Relaxed structures from a DFT study of a Ga vacancy near the interface of HfO2 on GaN(0001)

They can include metastable forms and reference structures, such as a clean host or a free molecule. Learned potentials proposed many of the starting structures, and made any amorphous part.

A periodic cell (Ga74H4Hf36N75O73, charge -3), relaxed in r2SCAN:
262
Lattice="11.4785 0 0 -0.4415 11.47 0 0.3635 -0.1144 23.3649" pbc="T T T"
N 8.945 2.602 0.045
N 5.786 3.378 0.033
N 6.725 0.419 0.066
N 0.584 1.595 0.127
N 2.564 3.983 0.087
N 10.972 4.728 0.106
N 4.893 6.382 0.091
N 1.835 7.03 0.134
N 10.251 7.876 0.093
N 0.996 10.251 0.086
N 7.005 8.638 0.2
N 4.169 9.343 0.192
N 3.672 0.977 0.338
N 8.011 5.639 0.258
N 9.331 10.932 0.313
Ga 4.374 4.562 0.729
Ga 0.557 8.435 0.724
Ga 8.82 9.087 0.743
Ga 8.485 0.849 0.796
Ga 10.734 2.912 0.814
Ga 7.549 3.787 0.785
Ga 1.257 5.261 0.81
Ga 9.837 6.106 0.833
Ga 2.798 10.597 0.775
Ga 5.393 1.626 0.868
Ga 2.251 2.199 0.91
Ga 3.555 7.603 0.904
Ga 5.839 10.081 0.856
Ga 6.633 6.86 0.951
Ga -0.33 11.401 0.982
N 8.475 0.766 2.749
N 7.583 3.817 2.742
N 4.455 4.569 2.688
N 1.347 5.318 2.739
N 0.513 8.391 2.705
N 8.883 9.141 2.725
N 2.726 10.656 2.731
N 5.393 1.548 2.773
N 2.275 2.257 2.809
N 10.684 3.008 2.757
N 9.775 6.105 2.774
N 6.662 6.858 2.845
N 3.579 7.614 2.817
N 5.822 9.98 2.798
N -0.364 11.419 2.857
Ga 8.923 2.539 3.429
Ga 5.794 3.331 3.402
Ga 11.091 4.794 3.421
Ga 8.019 5.587 3.437
Ga 1.794 7.09 3.424
Ga 10.226 7.897 3.395
Ga 7.129 8.671 3.426
Ga 4.044 9.426 3.434
Ga 0.985 10.15 3.436
Ga 9.331 10.927 3.433
Ga 6.708 0.286 3.451
Ga 3.604 0.987 3.469
Ga 0.534 1.763 3.544
Ga 2.696 4.043 3.467
Ga 4.88 6.315 3.453
N 3.74 0.858 5.303
N 5.806 3.312 5.346
N 2.743 4.244 5.304
N 6.749 0.237 5.381
N 0.349 1.728 5.377
N 8.873 2.551 5.381
N 11.081 4.827 5.374
N 8.014 5.598 5.385
N 4.943 6.355 5.386
N 1.788 7.142 5.374
N 10.211 7.885 5.361
N 7.133 8.649 5.375
N 4.052 9.36 5.376
N 0.951 10.162 5.38
N 9.328 10.899 5.375
Ga 11.564 0.014 5.994
Ga 8.494 0.744 6.006
Ga 5.338 1.502 5.956
Ga 10.695 3.024 6.026
Ga 7.555 3.804 5.997
Ga 4.432 4.542 5.98
Ga 1.397 5.299 5.992
Ga 9.786 6.1 6.011
Ga 6.679 6.875 6.011
Ga 3.578 7.597 5.992
Ga 0.493 8.403 6.02
Ga 8.889 9.152 6.024
Ga 5.798 9.933 5.99
Ga 2.728 10.712 5.984
N 5.395 1.491 7.915
N 4.493 4.572 7.942
N 11.528 -0.028 7.968
N 8.473 0.723 7.978
N 10.654 3.055 8.025
N 7.576 3.801 7.963
N 1.37 5.342 7.984
N 9.771 6.105 7.986
N 6.677 6.876 7.983
N 3.577 7.615 7.973
N 0.479 8.387 7.993
N 8.887 9.151 7.993
N 5.803 9.91 7.955
N 2.717 10.66 7.952
N 2.274 2.262 8.158
Ga 3.595 1.018 8.487
Ga 0.553 1.759 8.545
Ga 5.789 3.266 8.528
Ga 2.713 4.015 8.494
Ga 6.688 0.222 8.573
Ga 8.892 2.508 8.577
Ga 11.098 4.841 8.628
Ga 8 5.592 8.583
Ga 4.9 6.34 8.586
Ga 1.812 7.114 8.597
Ga 10.194 7.882 8.648
Ga 7.122 8.663 8.632
Ga 4.037 9.407 8.58
Ga 0.944 10.194 8.56
Ga 9.359 10.928 8.635
N 6.707 0.196 10.538
N 3.678 0.978 10.477
N 5.811 3.248 10.472
N 2.774 4.071 10.5
N 7.977 5.586 10.547
N 0.935 10.195 10.514
N 0.535 1.753 10.625
N 8.887 2.482 10.573
N 4.885 6.355 10.574
N 1.792 7.121 10.61
N 10.18 7.878 10.623
N 7.115 8.676 10.598
N 4.033 9.405 10.555
N 9.373 10.922 10.618
N 11.098 4.862 10.669
Ga 2.373 2.264 11.006
Ga 7.541 3.779 11.048
Ga 10.671 3.029 11.074
Ga 4.522 4.525 11.116
Ga 1.468 5.277 11.129
Ga 6.665 6.893 11.14
Ga 0.464 8.451 11.121
Ga 2.712 10.717 11.075
Ga 8.445 0.666 11.161
Ga 5.397 1.481 11.167
Ga 3.565 7.652 11.181
Ga 11.575 -0.023 11.253
Ga 9.7 6.116 11.305
Ga 5.767 9.939 11.26
Ga 8.873 9.158 11.354
O 7.511 3.678 12.929
H 8.84 9.24 12.909
O 2.511 11.001 12.878
O 5.404 1.269 12.99
O 2.539 2.367 13
O 10.59 2.837 12.952
O 4.823 4.227 12.96
O 2.063 5.262 12.966
O 6.415 6.902 12.997
O 0.614 8.627 13.012
O 0.324 0.059 13.149
O 8.316 0.606 13.105
O 9.237 6.234 13.09
O 3.386 7.871 13.087
O 5.637 9.925 13.133
Hf 0.729 1.937 13.914
Hf 8.817 2.47 13.899
Hf 1.538 7.046 13.883
Hf 3.915 0.834 14.147
Hf 6.45 5.104 14.086
Hf 5.136 8.038 14.179
Hf 3.35 4.342 14.331
Hf 1.224 10.199 14.338
O 4.708 6.041 14.622
Hf 6.872 11.088 14.617
O 11.436 5.987 14.686
Hf 9.428 6.179 15.021
O 6.807 9.007 14.984
O 8.939 4.106 15.066
O 1.853 0.82 15.156
O 1.488 3.411 15.174
O 3.067 10.47 15.194
O 10.451 1.837 15.358
O 2.418 5.912 15.428
O 7.742 1.711 15.521
O 3.979 2.529 15.464
O 1.465 8.27 15.487
O 5.564 0.389 15.552
O 7.434 6.329 15.591
O 6.034 4.1 15.781
O 11.319 10.143 15.802
O 8.54 10.723 15.865
O 4.291 8.39 16.118
O 9.687 7.933 16.243
Hf 0.699 4.934 16.317
Hf 10.722 0.189 16.646
Hf 6.005 2.228 16.693
Hf 7.826 8.845 16.66
Hf 9.37 3.129 16.905
O 9.999 5.241 16.866
Hf 4.195 10.403 16.862
Hf 2.503 2.212 17.041
Hf 2.981 7.134 16.992
O 6.237 10.169 17.143
Hf -0.007 8.589 17.195
O 4.652 5.857 17.302
O 2.431 4.348 17.357
Hf 6.674 5.463 17.428
O 11.412 3.535 17.545
O 0.712 6.58 17.517
O 0.853 1.158 17.562
O 7.538 3.454 17.595
O 3.549 0.523 17.716
O 6.877 7.515 17.916
O 2.043 8.903 17.872
O 9.796 1.419 18.032
O 4.427 2.836 18.106
O 10.631 10.209 18.188
O 6.121 0.922 18.338
O 8.197 9.58 18.669
Hf 3.822 4.739 18.805
O 8.427 5.832 18.799
Hf 10.402 5.663 18.854
O 4.424 9.835 18.852
O 3.07 6.725 19.049
O 10.46 7.688 19.109
Hf 11.531 2.258 19.184
Hf 6.382 10.575 19.171
O 2.113 2.725 19.302
O 5.863 4.867 19.257
Hf 4.333 1.169 19.622
O 10.09 3.748 19.595
Hf 7.9 7.601 19.726
Hf 2.854 8.917 19.722
Hf 9.654 10.487 19.944
O 11.404 0.571 20.315
O 8.364 0.179 20.43
O 2.357 10.704 20.378
O 6.434 8.931 20.452
O 5.717 0.074 20.739
O 5.557 2.518 20.681
O 1.376 5.117 20.73
O 1.357 7.881 20.851
O 3.904 4.698 20.954
O 10.064 5.92 21.047
O 9.043 8.751 20.996
O 4.008 7.902 21.111
O 7.938 3.44 21.239
Hf 6.151 4.423 21.186
O 6.9 6.465 21.173
O 11.175 9.869 21.227
O 2.962 1.5 21.297
O 11.653 2.864 21.266
Hf 10.848 7.845 21.319
Hf 7.101 1.356 21.509
Hf 2.12 3.342 21.462
Hf 2.646 6.431 21.456
Hf 1.45 -0.056 21.634
Hf 9.99 3.937 21.663
Hf 5.775 8.035 22.09
H 8.271 5.768 22.633
H 3.994 0.961 22.687
H 9.779 10.821 22.665

A periodic cell (Ga74H4Hf36N75O73, charge -2, net moment 1 μB), relaxed in r2SCAN:
262
Lattice="11.4785 0 0 -0.4415 11.47 0 0.3635 -0.1144 23.3649" pbc="T T T"
N 5.782 3.373 0.047
N 6.72 0.416 0.072
N 0.574 1.588 0.139
N 8.943 2.598 0.053
N 2.562 3.977 0.089
N 10.971 4.724 0.113
N 4.891 6.378 0.094
N 1.832 7.025 0.127
N 10.247 7.872 0.092
N 0.994 10.247 0.091
N 6.999 8.634 0.199
N 4.165 9.34 0.2
N 3.667 0.974 0.349
N 8.008 5.636 0.259
N 9.325 10.927 0.314
Ga 4.371 4.561 0.721
Ga 0.554 8.428 0.713
Ga 8.815 9.08 0.734
Ga 8.482 0.845 0.79
Ga 10.73 2.909 0.811
Ga 7.547 3.784 0.781
Ga 1.255 5.259 0.8
Ga 9.834 6.103 0.828
Ga 5.837 10.076 0.848
Ga 2.794 10.591 0.762
Ga 5.391 1.625 0.863
Ga 2.24 2.201 0.896
Ga 6.628 6.856 0.946
Ga 3.551 7.598 0.893
Ga -0.336 11.391 0.979
N 8.469 0.763 2.749
N 7.579 3.812 2.744
N 4.453 4.569 2.689
N 1.347 5.315 2.736
N 0.511 8.387 2.703
N 8.879 9.136 2.722
N 2.723 10.659 2.739
N 5.382 1.543 2.783
N 2.265 2.258 2.811
N 10.681 3.003 2.759
N 9.774 6.1 2.773
N 6.66 6.855 2.843
N 3.574 7.614 2.814
N 5.82 9.976 2.797
N -0.371 11.411 2.858
Ga 6.709 0.279 3.436
Ga 3.591 0.992 3.386
Ga 8.918 2.537 3.425
Ga 5.793 3.337 3.395
Ga 11.089 4.791 3.417
Ga 8.018 5.586 3.432
Ga 4.88 6.318 3.443
Ga 1.79 7.087 3.416
Ga 10.222 7.892 3.388
Ga 7.127 8.665 3.42
Ga 4.045 9.417 3.415
Ga 0.974 10.141 3.429
Ga 9.321 10.918 3.425
Ga 0.516 1.753 3.529
Ga 2.696 4.052 3.454
N 3.772 0.819 5.277
N 5.807 3.322 5.346
N 2.752 4.216 5.302
N 6.71 0.242 5.375
N 0.368 1.711 5.371
N 8.879 2.542 5.38
N 11.085 4.817 5.372
N 8.012 5.599 5.382
N 4.935 6.371 5.38
N 1.791 7.131 5.371
N 10.204 7.88 5.357
N 7.124 8.651 5.372
N 4.039 9.393 5.369
N 0.935 10.152 5.38
N 9.306 10.898 5.371
Ga 11.54 0.002 5.999
Ga 8.481 0.745 6.009
Ga 5.385 1.543 5.99
Ga 10.707 3.016 6.027
Ga 7.569 3.809 6
Ga 4.436 4.561 5.985
Ga 1.4 5.284 5.995
Ga 9.787 6.093 6.011
Ga 6.679 6.875 6.013
Ga 3.57 7.604 5.994
Ga 0.482 8.383 6.023
Ga 8.883 9.145 6.027
Ga 5.799 9.926 6.001
Ga 2.685 10.656 6.021
N 5.389 1.492 7.921
N 4.493 4.572 7.94
N 11.524 -0.033 7.965
N 8.466 0.72 7.973
N 10.661 3.046 8.019
N 7.578 3.798 7.959
N 1.374 5.332 7.98
N 9.772 6.099 7.982
N 6.675 6.874 7.98
N 3.575 7.618 7.967
N 0.478 8.38 7.99
N 8.885 9.148 7.991
N 5.799 9.909 7.957
N 2.712 10.661 7.959
N 2.284 2.248 8.085
Ga 3.592 1.018 8.519
Ga 0.566 1.754 8.546
Ga 5.793 3.274 8.537
Ga 2.714 3.999 8.495
Ga 6.687 0.218 8.585
Ga 8.896 2.504 8.578
Ga 11.099 4.835 8.628
Ga 8 5.591 8.585
Ga 4.898 6.341 8.591
Ga 1.811 7.106 8.6
Ga 10.191 7.876 8.649
Ga 7.121 8.659 8.637
Ga 4.037 9.402 8.592
Ga 0.931 10.186 8.57
Ga 9.354 10.925 8.639
N 6.703 0.195 10.54
N 3.672 0.98 10.486
N 5.811 3.247 10.473
N 2.771 4.055 10.493
N 7.976 5.583 10.544
N 0.933 10.191 10.515
N 0.544 1.751 10.608
N 8.888 2.478 10.567
N 4.881 6.353 10.571
N 1.792 7.116 10.604
N 10.179 7.875 10.619
N 7.113 8.674 10.598
N 4.029 9.404 10.557
N 9.372 10.921 10.616
N 11.098 4.856 10.662
Ga 2.371 2.262 11.049
Ga 7.544 3.777 11.049
Ga 10.674 3.023 11.071
Ga 4.519 4.522 11.117
Ga 1.468 5.271 11.128
Ga 6.664 6.889 11.144
Ga 0.462 8.445 11.123
Ga 2.709 10.713 11.084
Ga 8.444 0.664 11.165
Ga 5.398 1.482 11.176
Ga 3.562 7.648 11.187
Ga 11.574 -0.023 11.255
Ga 9.7 6.112 11.303
Ga 5.766 9.936 11.266
Ga 8.873 9.155 11.356
O 10.589 2.825 12.944
O 7.509 3.675 12.926
H 8.842 9.238 12.909
O 2.506 11.005 12.879
O 5.399 1.268 12.993
O 2.529 2.371 13.009
O 4.816 4.222 12.957
O 2.062 5.261 12.96
O 6.411 6.898 12.995
O 0.614 8.624 13.009
O 0.323 0.063 13.146
O 8.313 0.605 13.102
O 9.237 6.231 13.084
O 3.383 7.868 13.085
O 5.632 9.924 13.133
Hf 0.717 1.934 13.936
Hf 8.814 2.468 13.899
Hf 1.533 7.043 13.885
Hf 6.446 5.1 14.087
Hf 3.913 0.829 14.157
Hf 5.134 8.035 14.181
Hf 3.347 4.341 14.333
Hf 1.221 10.196 14.339
O 4.703 6.036 14.619
Hf 6.869 11.088 14.618
O 11.433 5.984 14.684
Hf 9.424 6.181 15.017
O 6.805 9.008 14.981
O 8.938 4.105 15.062
O 1.859 0.816 15.158
O 1.484 3.41 15.185
O 3.068 10.462 15.189
O 10.452 1.839 15.361
O 2.415 5.911 15.429
O 7.74 1.708 15.518
O 3.978 2.53 15.462
O 1.457 8.27 15.485
O 5.561 0.386 15.554
O 7.43 6.327 15.585
O 6.032 4.098 15.781
O 11.318 10.149 15.803
O 8.537 10.725 15.866
O 4.29 8.384 16.118
O 9.686 7.937 16.237
Hf 0.695 4.939 16.32
Hf 10.714 0.186 16.654
Hf 6.004 2.225 16.695
Hf 7.825 8.846 16.657
Hf 9.366 3.133 16.904
O 9.989 5.249 16.861
Hf 4.191 10.397 16.862
Hf 2.507 2.211 17.039
Hf 2.978 7.132 16.995
O 6.233 10.167 17.143
Hf -0.011 8.589 17.19
O 4.651 5.858 17.304
O 2.425 4.347 17.362
Hf 6.676 5.462 17.424
O 0.71 6.584 17.519
O 0.845 1.176 17.557
O 7.536 3.451 17.593
O 11.397 3.563 17.572
O 3.547 0.519 17.713
O 6.884 7.511 17.913
O 2.046 8.905 17.867
O 9.794 1.424 18.036
O 4.424 2.834 18.105
O 10.634 10.208 18.192
O 6.118 0.922 18.343
O 8.199 9.581 18.667
Hf 3.823 4.737 18.8
O 8.423 5.818 18.803
Hf 10.4 5.646 18.854
O 4.423 9.837 18.853
O 3.069 6.727 19.056
O 10.436 7.675 19.112
Hf 11.526 2.259 19.187
Hf 6.381 10.574 19.168
O 2.119 2.717 19.311
O 5.863 4.861 19.253
Hf 4.326 1.161 19.621
O 10.077 3.737 19.611
Hf 7.91 7.596 19.717
Hf 2.85 8.925 19.718
Hf 9.649 10.486 19.946
O 11.399 0.572 20.318
O 8.36 0.178 20.43
O 6.437 8.927 20.444
O 2.349 10.715 20.367
O 5.712 0.07 20.741
O 5.548 2.515 20.684
O 1.366 5.119 20.717
O 1.349 7.888 20.842
O 3.899 4.702 20.951
O 9.039 8.753 21
O 10.059 5.914 21.054
O 4.001 7.914 21.116
O 7.931 3.433 21.247
Hf 6.149 4.42 21.174
O 6.898 6.464 21.171
O 11.171 9.869 21.231
O 2.96 1.496 21.314
O 11.659 2.863 21.273
Hf 10.84 7.841 21.311
Hf 2.125 3.345 21.444
Hf 2.637 6.435 21.435
Hf 7.094 1.352 21.503
Hf 1.443 -0.053 21.627
Hf 9.986 3.933 21.664
Hf 5.776 8.028 22.073
H 8.268 5.762 22.634
H 3.986 0.963 22.697
H 9.777 10.816 22.666

A periodic cell (Ga74H4Hf36N75O73, charge -2, net moment 1 μB), relaxed in r2SCAN:
262
Lattice="11.4785 0 0 -0.4415 11.47 0 0.3635 -0.1144 23.3649" pbc="T T T"
N 5.789 3.377 0.043
N 6.729 0.418 0.067
N 8.953 2.602 0.061
N 2.57 3.981 0.088
N 10.977 4.727 0.12
N 4.898 6.381 0.094
N 1.839 7.029 0.129
N 10.254 7.875 0.093
N 0.999 10.252 0.092
N 0.583 1.593 0.151
N 7.008 8.637 0.201
N 4.173 9.342 0.194
N 3.678 0.974 0.342
N 8.015 5.638 0.262
N 9.335 10.93 0.32
Ga 4.38 4.564 0.723
Ga 0.561 8.431 0.715
Ga 8.822 9.083 0.736
Ga 8.487 0.848 0.79
Ga 10.739 2.913 0.81
Ga 7.552 3.787 0.782
Ga 1.263 5.262 0.802
Ga 9.841 6.107 0.83
Ga 2.803 10.594 0.769
Ga 5.399 1.625 0.866
Ga 2.261 2.201 0.895
Ga 6.635 6.86 0.948
Ga 3.56 7.602 0.896
Ga 5.843 10.079 0.85
Ga -0.327 11.393 0.981
N 7.589 3.816 2.747
N 4.46 4.57 2.689
N 1.352 5.319 2.737
N 0.516 8.393 2.704
N 8.888 9.142 2.726
N 2.729 10.654 2.731
N 8.478 0.766 2.751
N 5.396 1.546 2.775
N 2.289 2.26 2.809
N 10.692 3.004 2.772
N 9.78 6.104 2.777
N 6.668 6.858 2.846
N 3.583 7.613 2.813
N 5.827 9.979 2.796
N -0.36 11.423 2.869
Ga 6.71 0.283 3.445
Ga 8.92 2.538 3.419
Ga 5.798 3.331 3.398
Ga 11.097 4.802 3.418
Ga 8.023 5.589 3.435
Ga 4.886 6.318 3.447
Ga 1.8 7.093 3.416
Ga 10.231 7.898 3.391
Ga 7.131 8.67 3.421
Ga 4.051 9.421 3.425
Ga 0.993 10.144 3.431
Ga 9.326 10.924 3.422
Ga 3.617 0.977 3.454
Ga 0.555 1.764 3.465
Ga 2.705 4.057 3.457
N 3.715 0.862 5.3
N 5.814 3.307 5.344
N 2.732 4.222 5.304
N 6.739 0.24 5.379
N 0.295 1.712 5.351
N 8.906 2.54 5.381
N 11.088 4.835 5.377
N 8.019 5.596 5.385
N 4.941 6.351 5.383
N 1.796 7.142 5.369
N 10.214 7.892 5.36
N 7.14 8.653 5.373
N 4.056 9.362 5.37
N 0.956 10.158 5.381
N 9.338 10.923 5.375
Ga 8.479 0.743 6.019
Ga 5.327 1.506 5.957
Ga 7.561 3.805 5.998
Ga 4.43 4.539 5.978
Ga 1.407 5.311 5.998
Ga 9.784 6.112 6.016
Ga 6.68 6.874 6.011
Ga 3.583 7.599 5.993
Ga 0.498 8.392 6.025
Ga 8.892 9.153 6.027
Ga 5.801 9.93 5.993
Ga 2.737 10.699 5.989
Ga 11.121 11.418 6.03
Ga 10.668 3.084 6.069
N 5.381 1.491 7.911
N 4.484 4.567 7.937
N 2.713 10.659 7.95
N 11.524 -0.027 7.975
N 8.466 0.724 7.981
N 10.652 3.055 8.032
N 7.576 3.799 7.957
N 1.367 5.342 7.983
N 9.769 6.106 7.986
N 6.673 6.875 7.98
N 3.575 7.617 7.969
N 0.477 8.386 7.992
N 8.885 9.154 7.991
N 5.8 9.91 7.953
N 2.244 2.257 8.072
Ga 3.576 1.024 8.481
Ga 5.785 3.267 8.525
Ga 2.703 4.004 8.49
Ga 6.676 0.222 8.577
Ga 0.546 1.757 8.587
Ga 8.882 2.506 8.591
Ga 11.098 4.851 8.642
Ga 7.995 5.592 8.585
Ga 4.895 6.338 8.586
Ga 1.813 7.114 8.603
Ga 7.117 8.662 8.635
Ga 4.035 9.407 8.584
Ga 0.945 10.187 8.571
Ga 9.348 10.927 8.648
Ga 10.191 7.883 8.652
N 6.698 0.198 10.536
N 3.656 0.99 10.463
N 5.807 3.25 10.465
N 2.764 4.056 10.489
N 7.973 5.585 10.545
N 0.928 10.196 10.517
N 0.533 1.754 10.623
N 8.883 2.482 10.574
N 4.877 6.354 10.569
N 1.789 7.12 10.607
N 10.176 7.879 10.622
N 7.11 8.677 10.597
N 4.027 9.409 10.555
N 9.367 10.925 10.622
N 11.095 4.861 10.669
Ga 2.367 2.266 11.056
Ga 10.665 3.031 11.085
Ga 7.534 3.78 11.053
Ga 4.515 4.524 11.112
Ga 1.468 5.275 11.13
Ga 6.659 6.893 11.14
Ga 0.461 8.449 11.126
Ga 2.707 10.722 11.075
Ga 8.434 0.667 11.169
Ga 5.385 1.485 11.156
Ga 3.561 7.653 11.184
Ga 11.569 -0.025 11.265
Ga 9.694 6.117 11.307
Ga 5.762 9.94 11.265
Ga 8.867 9.156 11.358
O 7.507 3.676 12.93
H 8.838 9.24 12.911
O 2.503 11.012 12.873
O 5.383 1.279 12.974
O 2.524 2.376 13.009
O 10.587 2.829 12.953
O 4.817 4.23 12.953
O 2.062 5.262 12.96
O 6.41 6.904 12.994
O 0.613 8.627 13.011
O 8.307 0.607 13.106
O 9.233 6.231 13.088
O 3.384 7.87 13.085
O 5.633 9.928 13.135
O 0.32 0.064 13.152
Hf 0.715 1.934 13.943
Hf 8.811 2.47 13.905
Hf 1.535 7.045 13.884
Hf 6.448 5.107 14.086
Hf 3.915 0.833 14.151
Hf 5.135 8.041 14.179
Hf 3.351 4.344 14.331
Hf 1.227 10.198 14.339
O 4.706 6.039 14.62
Hf 6.877 11.084 14.629
O 11.436 5.985 14.684
Hf 9.428 6.18 15.021
O 6.812 9.005 14.979
O 8.942 4.105 15.067
O 1.863 0.816 15.159
O 1.487 3.41 15.187
O 3.075 10.462 15.183
O 10.456 1.839 15.366
O 2.418 5.912 15.427
O 5.565 0.393 15.547
O 7.748 1.707 15.527
O 3.98 2.534 15.46
O 1.464 8.271 15.484
O 7.434 6.331 15.587
O 6.038 4.1 15.779
O 11.325 10.149 15.806
O 8.546 10.721 15.867
O 4.295 8.388 16.117
O 9.691 7.935 16.239
Hf 0.699 4.94 16.321
Hf 10.721 0.185 16.657
Hf 6.006 2.229 16.694
Hf 7.83 8.841 16.657
Hf 9.37 3.131 16.909
O 9.995 5.248 16.865
Hf 4.196 10.402 16.858
Hf 2.51 2.215 17.039
Hf 2.984 7.134 16.991
O 6.241 10.174 17.133
Hf -0.004 8.589 17.193
O 4.656 5.859 17.302
O 2.43 4.35 17.362
Hf 6.68 5.463 17.426
O 0.715 6.585 17.518
O 0.852 1.174 17.559
O 7.539 3.453 17.596
O 11.404 3.56 17.571
O 3.551 0.522 17.711
O 6.885 7.513 17.915
O 2.05 8.905 17.867
O 9.8 1.423 18.04
O 4.429 2.837 18.103
O 10.639 10.208 18.194
O 6.12 0.923 18.34
O 8.202 9.581 18.666
Hf 3.827 4.741 18.801
O 8.428 5.822 18.804
O 4.43 9.833 18.846
Hf 10.405 5.65 18.855
O 3.074 6.728 19.052
O 10.448 7.677 19.114
Hf 11.533 2.259 19.189
Hf 6.385 10.574 19.164
O 2.126 2.719 19.309
O 5.868 4.864 19.255
Hf 4.33 1.167 19.619
O 10.084 3.739 19.61
Hf 7.911 7.598 19.72
Hf 2.858 8.922 19.715
Hf 9.653 10.488 19.947
O 11.404 0.573 20.32
O 8.364 0.178 20.428
O 6.441 8.931 20.446
O 2.355 10.711 20.367
O 5.714 0.071 20.737
O 5.552 2.518 20.683
O 1.373 5.121 20.721
O 1.357 7.889 20.845
O 3.905 4.704 20.952
O 9.044 8.753 21
O 10.067 5.914 21.056
O 4.009 7.91 21.112
O 7.939 3.432 21.248
Hf 6.155 4.422 21.177
O 6.904 6.465 21.173
O 11.175 9.87 21.232
O 2.961 1.496 21.31
O 11.664 2.865 21.276
Hf 10.848 7.843 21.312
Hf 2.132 3.347 21.446
Hf 2.644 6.437 21.441
Hf 7.096 1.35 21.501
Hf 1.452 -0.055 21.627
Hf 9.99 3.935 21.664
Hf 5.781 8.033 22.077
H 8.275 5.766 22.637
H 4 0.959 22.69
H 9.792 10.817 22.673
